First-principles data

PET-MAD, by classical dynamics gives orthorhombic calcium titanate (element: O, temperature: 1200, vacancies: 2) a log10 of the O tracer diffusion coefficient (or its upper bound) at 1200 K with 2% O vacancies, from MD with a universal interatomic potential of -6.47 cm²/s, a log₁₀ σ_O (ionic, 1200 K, 2% of O sites vacant, universal-potential MD, value or upper limit) of -0.99 S/cm and an Ea for O diffusion (2% O-site vacancies, uMLIP-MD) of 0.46 eV.